Crystal	Space group	Case	Method	Remark	Result
ordered Hf0.5Zr0.5O2	Pc, No. 7	N_i defect, net spin 0 μB at charge +5 and 1 μB at charge +4, in a metastable form at charge +5	HSE06 hybrid DFT	a lower electronic state was found; one charge is never the lowest (negative U); an unsure charge correction; the carrier changes its orbital on the way; a lower structure may be missing; the host also self-traps holes; such barriers missed their lab check, and real ones can be far lower	classical hole capture barrier at charge +4 from the configuration coordinate diagram 0.33 eV; Marcus activation energy for hole capture by the defect in charge state +4 0.26 eV
monoclinic HfO2	-	Al_Hf–V_O complex, on the O site with 3 Hf neighbours at a mean 2.08 Å, net spin 1 μB at charge +2 and 0 μB at charge +1, in a metastable form at charge +1	HSE06 hybrid DFT	the host also self-traps holes; such barriers missed their lab check, and real ones can be far lower	classical hole capture barrier at charge +1 from the configuration coordinate diagram 0.14 eV